{"formula": "Co2RhNi2Al5", "sg": "Amm2", "xc": "LDA", "remark": "doubtful: it includes the strain energy of another functional's geometry", "formation energy [eV per atom]": -0.74}
{"formula": "Rb2AuCuTe2", "case": "(100)-cut slab, about 8 Å thick (on the ordered crystal's own axes), with Cs for the outermost Rb", "xc": "HISS", "calculated band gap [eV]": 2.36}
{"formula": "Ba2Sr7(10-11) surface", "sg": "No. 164", "case": "10.5 Å film", "xc": "HSE06", "density of states within about 0.2 eV of the Fermi level [states/eV per atom]": 1.299}
{"formula": "ordered ScTe0.5S0.5", "sg": "No. 194", "case": "neutral vacant scandium site (Va(Sc)), 32-atom cell", "xc": "r2SCAN", "mean outward shift of the defect site's first shell of neighbours [Å]": 0.022, "largest shift of a host atom [Å]": 0.071}
{"formula": "LaOsGe3", "sg": "I4mm", "case": "(100) surface, 17.7 Å film", "xc": "rMS-RPBEl", "remark": "doubtful: it includes the strain energy of another functional's geometry", "surface energy [J/m²]": 1.20}
{"formula": "Ta4VMo", "sg": "I4/mmm", "xc": "MACE-MPA-0 (machine-learned potential)", "shear modulus (Hill average) [GPa]": 49.30, "Young's modulus (Hill average) [GPa]": 137.5, "highest zone-centre vibration of the computed cell [cm⁻¹]": 201.4, "energy of mixing from Ta2Mo and Ta2V in the P4/mmm structure [meV/atom]": 3.030, "Poisson's ratio (Hill average)": 0.395, "longitudinal speed of sound in a polycrystal [km/s]": 4.486}
{"formula": "RaSrBr4", "sg": "R-3m", "case": "Y substituting for Sr, 1 in 4", "xc": "HSE06", "remark": "doubtful: the run may have ended in a false, metastable or unconverged electronic or spin state", "calculated widest gap near the Fermi level [eV]": 4.465, "calculated gap between filled and empty levels [eV]": 0.504}
{"formula": "Ag3Cu2(1 1 0) surface", "sg": "No. 139", "case": "7.9 Å film", "xc": "LDA", "density of states within about 0.2 eV of the Fermi level [states/eV per atom]": 0.272}
{"formula": "Sc4BBrCl4", "sg": "No. 12", "case": "neutral vacant chlorine site (Va(Cl)) (4-fold site), 30-atom cell", "xc": "BEEF-vdW", "density of states within about 0.4 eV of the Fermi level [states/eV per atom]": 0.467}
{"formula": "CsHgTlCl6(11-20) surface", "sg": "No. 149", "case": "3.4 Å film", "xc": "MACE-MPA-0 (machine-learned potential)", "surface energy [J/m²]": 0.03}
{"formula": "TiTaC2", "sg": "I41/amd", "case": "N substituting for C, 1 in 16", "xc": "r²SCAN-L", "remark": "doubtful: it includes the strain energy of another functional's geometry", "substitution energy [eV]": -1.37}
{"formula": "Sr2CaRuO6", "sg": "Fm-3m", "xc": "SevenNet-0 (machine-learned potential)", "remark": "not the ground state", "formation energy [eV per atom]": -2.17}
{"formula": "ordered Ga0.25Al0.75Sb0.5As0.5", "sg": "No. 38", "xc": "AM05", "mean electron effective mass [electron masses]": 0.07}
{"formula": "chromium gallium carbide MAX phase", "case": "substitutional nickel impurity at the gallium site (Ni(Ga)), 1 in 8", "xc": "PBEsol", "lattice constant a [Å]": 2.812, "lattice constant c [Å]": 12.45, "mean distance from the doped site to its 12 nearest neighbours [Å]": 2.711, "change in volume per atom [%]": -0.829}
{"formula": "ordered GaP0.2As0.4Sb0.4(0 1 0) surface", "sg": "No. 8", "case": "4.1 Å film", "xc": "PBEsol+D3(BJ)", "ionization potential [eV]": 5.07}
{"formula": "Al2BP2As(1 0 0) surface", "sg": "No. 119", "case": "7.3 Å film", "xc": "r2SCAN", "surface energy [J/m²]": 0.85}
{"formula": "Ga2AlSb3(1 0 0) surface", "sg": "No. 36", "case": "13.0 Å film", "xc": "r²SCAN+D3(BJ)-ATM", "calculated band gap [eV]": 1.15}
{"formula": "MoPt2Si3", "sg": "Pmc21", "case": "In substituting for Si (next to 1 Mo, 5 Pt and 2 Si), 1 in 12", "xc": "rev-vdW-DF2", "density of states within about 0.4 eV of the Fermi level [states/eV per atom]": 0.216}
{"formula": "strontium pyrotantalate(1 1 0) surface", "sg": "No. 12", "case": "11.2 Å film", "xc": "PBEsol", "electron affinity [eV]": 2.05}
{"formula": "Ba2RuFeO6", "sg": "Fm-3m", "case": "N substituting for O, 1 in 24", "xc": "HSE06", "remark": "not the ground state; doubtful", "largest spin moment on one atom [μB]": 4.168}
{"formula": "La2Sc2In2O", "sg": "I4/mmm", "case": "neutral In vacancy, 35-atom cell", "xc": "HSE06", "density of states within about 0.4 eV of the Fermi level [states/eV per atom]": 0.572}
{"formula": "Ti3Ru(0 1 0) surface", "sg": "No. 71", "case": "13.3 Å film", "xc": "PBEsol", "surface energy [J/m²]": 2.26}
{"formula": "CoCu2", "sg": "No. 187", "xc": "PET-OMat-S (machine-learned potential)", "bulk modulus [GPa]": 158}
{"formula": "TiSi7C8", "sg": "No. 156", "case": "substitutional nitrogen impurity at the carbon site (N(C)) (site 4 of 8), 4.17% N", "xc": "r2SCAN", "lattice constant a [Å]": 3.093, "lattice constant c [Å]": 20.51, "mean distance from the doped site to its 4 nearest neighbours [Å]": 1.918, "change in volume per atom [%]": -0.365}
{"formula": "ordered RuCl2.5I0.5", "sg": "No. 38", "case": "neutral vacant chlorine site (Va(Cl)) (site 1 of 3), 32-atom cell", "xc": "r²SCAN+D3(BJ)", "density of states within about 0.4 eV of the Fermi level [states/eV per atom]": 0.689}
{"formula": "Ni3Si", "sg": "Pm-3m", "case": "(311) surface, 5.2 Å film", "xc": "r²SCAN+rVV10", "surface energy [J/m²]": 2.83}
{"formula": "Mg3Ir2PdIn3(10-10) surface", "sg": "No. 189", "case": "6.6 Å film", "xc": "r2SCAN", "surface energy [J/m²]": 1.35}
{"formula": "Hf3S2SeTe3", "sg": "No. 8", "xc": "r²SCAN+D3(BJ)-ATM", "calculated band gap [eV]": 0.00}
{"formula": "Fe5Pt2Pd2Ni(1 1 0) surface", "sg": "No. 99", "case": "5.6 Å film", "xc": "HSE06", "density of states within about 0.2 eV of the Fermi level [states/eV per atom]": 0.321, "largest spin moment on one atom [μB]": 3.560}
{"formula": "Ba2MoO4", "sg": "No. 139", "xc": "PBEsol+DMFT", "largest lasting moment of a d shell in the paramagnet [μB]": 1.017, "largest instantaneous moment of a d shell [μB]": 1.913, "mass enhancement of the quasiparticles": 2.210}
{"formula": "Ac4Cu4O4Se3S", "sg": "No. 107", "xc": "HSE06", "density [g/cm³]": 8.097, "mean distance to the nearest neighbour [Å]": 2.451, "lattice constant a [Å]": 5.867, "lattice constant c [Å]": 17.82, "mean distance from S to its 4 nearest neighbours [Å]": 2.401, "mean distance from Se to its 4 nearest neighbours [Å]": 2.547}
{"formula": "Zr6MnS2", "sg": "No. 157", "case": "neutral argon at an interstitial site (Ar(i)), 27-atom cell", "xc": "r2SCAN", "remark": "doubtful", "net spin moment of the cell [μB]": 3.593}